Calculated properties

When the reaction BuSH → SBu* + H* (by S-H scission, opening one of the surface's Si-O bonds; BuSH = butanethiol) on α-cristobalite SiO₂(101) surface with 4.9 OCH₃ groups per nm² (1.63 nm² cell, gas at 10 Pa) is calculated with transition-state theory on rev-vdW-DF2//r²SCAN+rVV10 (remark: this method missed its lab check on sticking probabilities; with estimated vibrations), the log10(k/s⁻¹) from the adsorbed state at 250 °C is -7.4.